DFT results

DFT-r2SCAN gives Mo substituting for V in NbV2C (Cmcm) (1 in 12) an average DOS within approximately ±0.4 eV of the Fermi level of 0.442 states/eV per atom.
N12 gives monoclinic Mg3HfIn4 (C2/m) an average DOS within approximately ±0.4 eV of the Fermi level of 0.470 states/eV per atom.
r2SCAN+SOC predicts that tetragonal CaYSn2 (P4/mmm) has an average DOS within approximately ±0.4 eV of the Fermi level of 0.548 states/eV per atom.
HISS gives Pb at the As position (Pb_As) in filled skutterudite LaRu4As12 (1 out of 24) an average DOS within approximately ±0.4 eV of the Fermi level of 0.218 states/eV per atom.
DFT-PBEsol gives the neutral Pt vacancy (V_Pt) (site 5 of 5) in monoclinic La2Pt8P (Cm) (calculated in a cell of 33 atoms) an average DOS within approximately ±0.4 eV of the Fermi level of 0.470 states/eV per atom.
HSEsol gives Lu substituting for Y (17-fold site) in YSi3 (I4/mmm) (1 in 8) an average DOS within approximately ±0.4 eV of the Fermi level of 0.298 states/eV per atom.
r2SCAN-L gives Sn at the In position (Sn_In) in monoclinic Y4InS2 (P2_1/m) (1 out of 4) an average DOS within approximately ±0.4 eV of the Fermi level of 0.628 states/eV per atom.
DFT-HSE06 predicts that the neutral Se vacancy (V_Se) (site 3 of 6) in trigonal NbMo3Se6Te2 (P3m1) (calculated in a cell of 36 atoms) has an average DOS within approximately ±0.4 eV of the Fermi level of 0.241 states/eV per atom.
LAK predicts that In substituting for Ge (next to 1 C) in SnGe4C (Cm) (6.25% In) has an average DOS within approximately ±0.4 eV of the Fermi level of 0.107 states/eV per atom.
r2SCAN+SOC predicts that Zr at the Ti position (Zr_Ti) (site 2 of 3) in rhombohedral Ti7VC4 (R3m) (14.3% Zr doping) has an average DOS within approximately ±0.4 eV of the Fermi level of 0.599 states/eV per atom.
DFT-HSE06 predicts that Bi at the Ge position (Bi_Ge) in cubic SnPtGe (F-43m) (1 out of 8) has an average DOS within approximately ±0.4 eV of the Fermi level of 0.356 states/eV per atom.
DFT-r2SCAN predicts that Ni at the Cu position (Ni_Cu) in hexagonal V4AuCuC2 (P-6m2) (1 out of 4) has an average DOS within approximately ±0.4 eV of the Fermi level of 0.644 states/eV per atom.
HISS gives tetragonal Sc4BiTe3 (I4/mmm) an average DOS within approximately ±0.4 eV of the Fermi level of 0.503 states/eV per atom.
DFT-PBEsol gives Ni at the Ir position (Ni_Ir) (next to 6 Al, 2 Ir and 3 Ta) in hexagonal TaIrAl (P-62m) (1 out of 9) an average DOS within approximately ±0.4 eV of the Fermi level of 0.480 states/eV per atom.
DFT-PBEsol predicts that Mn substituting for V (site 3 of 3) in VWN2 (P3m1) (1 in 12) has an average DOS within approximately ±0.4 eV of the Fermi level of 0.432 states/eV per atom, a DOS spin polarization near EF of 3.17 %, a net spin magnetic moment per cell of 2.196 μ_B and a largest on-site spin moment of 2.323 μ_B.
DFT (LDA) predicts that orthorhombic Co2Si has an average DOS within approximately ±0.4 eV of the Fermi level of 1.045 states/eV per atom, a DOS spin polarization near EF of -4.92 % and a largest on-site spin moment of 0.251 μ_B.
DFT-HSE06 gives orthorhombic Ca2Pd4Ge3Si (C222) an average DOS within approximately ±0.4 eV of the Fermi level of 0.356 states/eV per atom.
DFT-r2SCAN gives Si at the Ga position (Si_Ga) in rhombohedral Hf2GaC (R3m) (1 out of 7) an average DOS within approximately ±0.4 eV of the Fermi level of 0.307 states/eV per atom.
DFT-PBEsol predicts that vanadium at the Cr position in tetragonal CrMnAl (I4mm) (1 out of 9) has an average DOS within approximately ±0.4 eV of the Fermi level of 0.633 states/eV per atom.
DFT-HSE06 gives the neutral Pt vacancy (V_Pt) (4-fold site) in tetragonal Ba2Pt3AuGa4 (P-4m2) (calculated in a cell of 30 atoms) an average DOS within approximately ±0.4 eV of the Fermi level of 0.508 states/eV per atom.
HSEsol gives substitutional Mn (Mn_Ag) in hcp Ag (P6_3/mmc) (1 out of 36) an average DOS within approximately ±0.4 eV of the Fermi level of 0.230 states/eV per atom, a DOS spin polarization near EF of -0.98 % and a largest on-site spin moment of 4.645 μ_B.
mBEEF gives Se at the S position (Se_S) (4-fold site) in tetragonal RuCo8S8 (I4/mmm) (1 out of 16) an average DOS within approximately ±0.4 eV of the Fermi level of 0.483 states/eV per atom.
HSE12s predicts that hexagonal MgB2 has an average DOS within approximately ±0.4 eV of the Fermi level of 0.160 states/eV per atom.
HSE12 gives Mo at the vanadium position (Mo_V) in tetragonal VRuGa (I4mm) (1 out of 9) an average DOS within approximately ±0.4 eV of the Fermi level of 0.301 states/eV per atom.
DFT-PBEsol predicts that A15 Ta3Si (Pm-3n) has an average DOS within approximately ±0.4 eV of the Fermi level of 0.929 states/eV per atom, a GH of 87.87 GPa, a Young's modulus (Voigt–Reuss–Hill average) of 231.5 GPa, a C11 of 378.6 GPa, a C12 of 127.8 GPa and a C44 of 69.02 GPa.
optPBE-vdW predicts that B at the Ge position (B_Ge) (site 2 of 3) in monoclinic Sn2Ge3 (C2/m) (1 out of 18) has an average DOS within approximately ±0.4 eV of the Fermi level of 0.129 states/eV per atom.
DFT-PBEsol gives monoclinic SrMg11Pt (C2/m) an average DOS within approximately ±0.4 eV of the Fermi level of 0.498 states/eV per atom.
DFT-PBEsol gives tetragonal Ca4CuGa (I422) an average DOS within approximately ±0.4 eV of the Fermi level of 0.899 states/eV per atom.
HISS predicts that Mn at the Ti position (Mn_Ti) in monoclinic TiNi2ZnAl4 (C2/m) (1 out of 4) has an average DOS within approximately ±0.4 eV of the Fermi level of 0.244 states/eV per atom, a DOS spin polarization near EF of 7.87 %, a net spin magnetic moment per cell of 1.299 μ_B and a largest on-site spin moment of 3.920 μ_B.
DFT-r2SCAN predicts that orthorhombic ZrCoZn4 (Pmma) has an average DOS within approximately ±0.4 eV of the Fermi level of 0.466 states/eV per atom.
DFT-PBEsol predicts that a neutral Ti vacancy in Ti2VGe6 (C222) (36-atom cell) has an average DOS within approximately ±0.4 eV of the Fermi level of 0.456 states/eV per atom.
DFT-PBEsol gives a neutral Co-on-Pd antisite in delafossite PdCoO2 (R-3m) (28-atom cell) an average DOS within approximately ±0.4 eV of the Fermi level of 0.503 states/eV per atom, a DOS spin polarization near EF of -17.37 %, a net spin magnetic moment per cell of 1.085 μ_B and a largest on-site spin moment of 1.174 μ_B.